Compound  Symmetry  Functional  Mean atomic volume [A^3/atom]
Pb2Sc5Zr2N6  P63/mmc  r²SCAN+rVV10  14.2
NaLiTlMgSbSe4  R3m  r2SCAN  25.7